Crystal & Symmetry & System & Method & Remark & Result \\
\hline
Cu on Ru's site in amorphous Ru80P20 & - & mean over sites & r2SCAN & this method missed its lab check; a learned potential made the glass; sites were chosen for an easy hop of the host's atom & activation energy of the vacancy hop relative to that of Ru itself (difference in barriers minus vacancy binding) -0.56 eV \\
CH$_2$CHCH on Co(0001) & - & - & rev-vdW-DF2 & - & minimum bond length from adsorbed-species carbon to surface cobalt 1.94 angstrom; minimum bond length from adsorbed-species hydrogen to surface cobalt 1.84 angstrom; d$_{max}$(C-H) within the adsorbate 1.14 angstrom; maximum C-C bond length within the adsorbate 1.46 angstrom \\
an O vacancy near the interface of amorphous Al2O3 on amorphous InGa3Zn2O8 & - & 2.0 Å into the amorphous Al2O3 from interface 1, total charge +1, reaction: H in the O vacancy → the vacancy + H on a nearby anion & r²SCAN + transition-state theory with a kT/h prefactor & one path at one site in one model; the products have a lower arrangement; not checked against measurements & log10 of the reverse-reaction rate per second with zero-point vibrational energy correction, 125 °C 3.7; log10 of the reverse-reaction rate per second with zero-point vibrational energy correction, 400 °C 7.7 \\
molecular H$_2$ interstitial defect in amorphous InZnO (In/Zn = 1/1) & - & - & HSE06 (relaxed in HSE06) & a learned potential made the glass; not checked against measurements & site-to-site standard deviation of the lowest barrier for splitting H$_2$ into one metal-bonded hydrogen and a hydroxyl group in a single hop (sites beside voids, charge 0) 0.17 eV; standard deviation across sites next to voids of the minimum single-jump diffusion barrier of H$_2$ (q = 0) 0.33 eV \\
HfZrO4 & Cmmm & Co on Zr's site, with the pure elements as reservoirs & HSE06 & not converged with the cell's size; a hybrid suits this metal reservoir poorly; not checked against measurements & formation energy (charge +3, Fermi level at VBM) 7.90 eV \\
amorphous mixed oxide of indium, gallium and zinc in the atomic proportions 1:1:4 & - & Zn atom (bonded to 4 O; 2.93 Å from the defect) at an O vacancy holding one H (charge +1; as H on metal; the missing O was bonded to 4 Zn; nearest metals Zn at 1.9 Å, Zn at 2.1 Å, Zn at 2.4 Å, Zn at 2.8 Å and Zn at 2.9 Å) & r2SCAN & such values missed their lab check; a learned potential made the glass & ⁶⁷Zn quadrupolar coupling constant C_Q 26.8 MHz; quadrupole asymmetry parameter η 0.49 \\
Pb2ZrTiO6 & R3m & interstitial N & DD-RSH-CAM & the guest may have taken a host atom's site & closest nitrogen–titanium distance, charge state -3 1.84 angstrom \\
a shorted capacitor of polar (Pca21) Hf0.5Zr0.5O2 (001) between Ag(111) electrodes & - & 8 cation planes thick, ordered alloy, fcc Ag strained to fit the film, abrupt single-domain model, polarization counted from cubic fluorite & LDA on r²SCAN+rVV10 geometries & the same calculation in r2SCAN+rVV10 missed its lab check; includes any change in the interface's bonding & change in electron Schottky barrier height on polarization reversal (P away from minus toward the electrode) -0.13 eV \\
α-cristobalite SiO2(101) with 4.9 single silanols per nm² & - & reaction O-InMe2* + H2O → O-InMe(OH)* + CH4 (co-reactant's ligand exchange; following O-H* + InMe3 → O-InMe2* + CH4; the grafted In is bonded to one O and one OH of the surface), 1.63 nm² cell & transition-state theory on ωB97M-V//r²SCAN+rVV10 & r2SCAN+rVV10 missed its lab check on barriers & log10 of the rate coefficient in s⁻¹ for crossing the barrier out of the adsorbed state at 300 °C 3.1; log10 of the rate coefficient in s⁻¹ for crossing the barrier out of the adsorbed state at 400 °C 4.6 \\
Sr$_2$Rh & Fm$\bar{3}$m & relaxed using the r2SCAN functional & r²SCAN + Boltzmann transport with a constant mean free path & this method missed its lab check; the lattice has imaginary phonons at 295 K in one or more functionals & low-field Hall coefficient R$_0$ at T = 295 K -1.04 ×10⁻¹⁰ m³/C \\
isolated neutral Ca–Sb diatomic system & - & vs. E$_{cm}$, classical scattering on the repulsive part of V(r), lowest state found & scalar-relativistic ωB97M-V & not checked against measurements & cross section for momentum transfer at an energy of 100 eV 4.84 Å²; cross section for momentum transfer at an energy of 300 eV 2.85 Å²; cross section for momentum transfer at an energy of 1000 eV 1.44 Å²; cross section for momentum transfer at an energy of 3000 eV 0.716 Å² \\
one Mo atom on free-standing monolayer 1H-MoS2 with a 21.8° tilt boundary of pentagons and heptagons, with Mo-Mo bonds & - & - & r²SCAN+rVV10 & this method missed its lab check & binding energy at the most stable site, relative to the free atom (positive = bound) 4.80 eV; saddle-point energy for permeation relative to the free atom -4.18 eV; lowest-energy-site energy with respect to bulk molybdenum 1.19 eV; relative energy of the pass-through transition state (zero: Mo atom in its bulk) 1.82 eV; energy at the most stable site relative to an adatom on the pristine sheet -3.62 eV; E$_{TS}$ for penetration vs. adatom on the pristine sheet -3.00 eV \\
TaI2 adsorbed on N-terminated ε-TaN(10-11) & - & - & optB88-vdW//rev-vdW-DF2 & the same calculation in rev-vdW-DF2 missed its lab check; some starts fell apart, so it may be short-lived & formation energy relative to Ta(s), HI(g) and H$_2$(g) -3.97 eV \\
Σ59 (553)[1-10] symmetric tilt grain boundary in rock-salt HfN & - & - & RPBE & not checked against measurements; a lower structure may exist; may depend on the cell's size & excess energy of the grain boundary per unit area 1.665 J/m^2 \\
monoclinic ZrO$_2$, space group P21/c, doped with gadolinium (6.25% of cation sites) and containing 1.56% compensating oxygen vacancies & - & in-plane lattice fixed to the polar phase's (001) plane at +1% biaxial strain, most stable orientation of this phase, one Zr$_{30}$Gd$_2$O$_{63}$ special quasirandom structure & HSE06 on r²SCAN+rVV10 geometries & not checked against measurements & relative energy (polar Pca2_1 film = 0) -46.6 meV per formula unit \\
gaseous SiBr(NMe2)3 & - & name: bromotris(dimethylamino)silane & ωB97M-V//ωB97X-D3(BJ) & - & proportion of N 2p character in the vertically ionised molecular orbital 68 %; proportion of H 1s character in the vertically ionised molecular orbital 17 %; proportion of Br 4p character in the vertically ionised molecular orbital 7 %; proportion of C 2p character in the vertically ionised molecular orbital 4 %; root-mean-square radius of the orbital emptied on vertical ionisation 1.8 angstrom \\
diamond cubic Si & - & Ge$_\text{Si}$–Si$_\text{i}$ center, charge +2, atom: Ge with 5 Si at 2.40 to 2.80 Å, part of the defect & PBEsol ΔSCF on r²SCAN geometries & such values missed their lab check; one k-point can split like atoms by about 0.3 eV & Ge 2p core-level shift with respect to Ge_Si in the 0 charge state 0.77 eV \\
4H-SiC & - & Mo$_\text{i}$, total magnetic moment 3 μB for q = +3 and 2 μB for q = +2 & HSE06 & the spin is unsure; such values missed their lab check & emission FWHM at 0 K for electron capture in charge state +3 0.35 eV \\
rutile SnO2 & P42/mnm & As on Sn's site, in its lowest form at each charge & DD-r²SCAN & not checked against measurements & relaxation volume (charge state +1, electron reservoir at the VBM) -10.6 Å³; defect relaxation volume in charge state +1 at E$_F$ = E$_{CBM}$ -2.0 Å³; strain derivative of the defect formation energy, dE_f/dε, for biaxial tension in the (001) plane, q = +1, E$_F$ at the VBM 152 meV/%; formation energy strain slope, uniaxial tension ∥ [100], q = +1, E$_F$ − E$_{VBM}$ = 0 30 meV/% \\
gas-phase protolysis MoCp(CO)2(NO) + HCOOH → Mo(HCOO)(CO)2(NO) + CpH & - & - & transition-state theory with Eckart tunneling on PW6B95-D3(BJ)//ωB97X-D3(BJ) & the same calculation in ωB97M-V missed its lab check on rates & log₁₀ of the rate coefficient in cm³ molecule⁻¹ s⁻¹ at 100 °C in the high-pressure limit -33.0; log₁₀ of the rate coefficient in cm³ molecule⁻¹ s⁻¹ at 200 °C in the high-pressure limit -29.2; log₁₀ of the rate coefficient in cm³ molecule⁻¹ s⁻¹ at 300 °C in the high-pressure limit -26.8; log₁₀ of the rate coefficient in cm³ molecule⁻¹ s⁻¹ at 400 °C in the high-pressure limit -25.0 \\
β-Si$_3$N$_4$(0001) surface with 6.0 NH$_2$ and 6.0 NH groups per nm² & - & O atom (in O2; bonded to O, and to Si of the surface; accepting an H bond from N) of reacted O3 (split into O2 (on Si) and H2NO (with NH2 from the slab, with no bond to the surface)), adsorbate coverage of 0.67 per nm² & r²SCAN ΔSCF on r²SCAN+rVV10 geometries & not checked against measurements; other products may be lower; less sure, as electrons probably drifted into a level that the hole pulls down & O 1s binding energy minus that of O bonded to O in gaseous O$_3$ -5.05 eV; final-state relaxation contribution to the O 1s chemical shift referenced to O bonded to O in the free O$_3$ molecule -2.39 eV \\
Al & Fm-3m & in biaxial tension in (100), equal strains in the plane, free along its normal & r2SCAN & - & mean in-plane Cauchy stress at a biaxial strain of 0.8% 1.12 GPa; mean in-plane Cauchy stress at a biaxial strain of 2% 2.61 GPa; mean in-plane Cauchy stress at a biaxial strain of 4% 4.62 GPa; mean in-plane Cauchy stress at a biaxial strain of 6% 6.14 GPa; mean in-plane Cauchy stress at a biaxial strain of 8% 7.42 GPa; mean in-plane Cauchy stress at a biaxial strain of 9% 7.55 GPa \\
Ir & Fm-3m & in tension along [211], other stresses relaxed & RPBE & the same calculation in r2SCAN missed its lab check; in r2SCAN an instability sets in before the peak & tensile σ$_{ideal}$ (first true-stress peak) 36.7 GPa \\
Rh & Fm-3m & Pd migration by the vacancy mechanism, path: the lowest for long-range travel, on Rh's site, paired with a vacancy of Rh & PBEsol & a rival form or path lies close; this method missed its lab check & volume of migration, defined as +∂E$_m$/∂p 2.8 Å³; dE_m/dε for in-plane biaxial strain, (111) plane (ε > 0 in tension, min. over orientations) -89 meV/%; highest slope of migration energy vs. tensile biaxial strain in the (111) plane among hop orientations -64 meV/%; minimum strain derivative of the migration barrier over orientations, uniaxial stress along [100] (tensile strain positive) -137 meV/%; maximum strain derivative of the migration barrier over orientations, uniaxial stress along [100] (tensile strain positive) 42 meV/% \\
SiH(CH$_3$)$_2$ on Ni(111) & - & - & r²SCAN+rVV10//rev-vdW-DF2 & the same calculation in rev-vdW-DF2 missed its lab check & reaction energy to form it from the gases CH$_4$, SiH$_4$ and H$_2$ -1.16 eV \\
the gas-phase reaction MoO2(NEtMe)2 → MoO2(NEtMe) + NEtMe & - & - & a collision-limit estimate on ωB97M(2)//PBE0-D3(BJ) & not checked against measurements & common logarithm of an upper bound on the high-pressure-limit rate constant in s⁻¹ at 200 °C -16.0; common logarithm of an upper bound on the high-pressure-limit rate constant in s⁻¹ at 300 °C -9.7; common logarithm of an upper bound on the high-pressure-limit rate constant in s⁻¹ at 400 °C -5.2 \\
gaseous BH3(CO) & - & name: carbonyltrihydridoboron & PBE0-D3(BJ)//ωB97X-D3(BJ) & not checked against measurements & vertical ionisation energy (VIE) 12.15 eV; IP_ad (cation rearranges during geometry optimization) 10.47 eV; EA (adiabatic) 0.18 eV; vertical detachment energy of the anion 1.43 eV \\
aqueous cleavage of the Si-O bond of Si(OH)-O at a corner of the cube Si8O12, whose other corners bear H (a cluster model of SiO2) by OH⁻ & - & 3 additional explicit H₂O, etchant at 1 mol L⁻¹, associative reaction path & ωB97M-V/SMD//B3LYP-D4 & this method missed its lab check & Gibbs free energy of the reactant complex relative to the separated reactants at 25 °C -20.7 kJ mol⁻¹; Gibbs free energy of the first transition state (Si-O bond formation and H transfer) relative to the separated reactants at 25 °C 47.3 kJ mol⁻¹; Gibbs free energy of the intermediate (adduct) relative to the separated reactants at 25 °C 5.6 kJ mol⁻¹; free energy of the second transition state (Si–O bond breaking) relative to the isolated reactants at 25 °C 25.7 kJ mol⁻¹; free energy of the product complex with respect to the isolated reactants at 25 °C -24.6 kJ mol⁻¹ \\
reaction Si$_3$H$_8$(a) → SiH$_3$SiHSiH$_3$(a) + H(a) on IrSi(011), Si termination, b < a < c axis convention & - & - & RPBE//rev-vdW-DF2 & it probably has a faster way to split; no saddle was found on the path; the top lies below the separated reactants or products & peak energy of the proposed reaction pathway with respect to the gaseous reactant 0.38 eV \\
WSi$_2$ & I4/mmm & randomly distributed substitutional Ge on Si sites, concentration 18% on the silicon sublattice, 12.2 per 100 sites overall & PBEsol & - & density of states at the Fermi level 0.10 states/(eV atom) \\
gaseous Mo(vinyl)F5 & - & name: pentafluoro(vinyl)molybdenum & B2GP-PLYP-D3(BJ)//ωB97X-D3(BJ) & not checked against measurements & vertical ionisation energy (VIE) 11.17 eV; IP_ad (cation rearranges during geometry optimization) 8.42 eV; vertical electron affinity 2.97 eV; EA (adiabatic) 3.61 eV; vertical detachment energy of the anion 3.87 eV \\
N-substituted Ru(10$\bar{1}$1) (one host atom replaced in the top layer) & - & nitrogen relaxes away from the ideal site & RPBE on rescaled rev-vdW-DF2 geometries & the same calculation in rev-vdW-DF2 missed its lab check on pure metals & formation energy of substitutional N at the Ru site relative to NH$_3$(g) − 3/2 H$_2$(g) and Ru(s) 1.24 eV; seg. energy (ref. like site at depth 4.4 Å, negative favors this site) -3.05 eV \\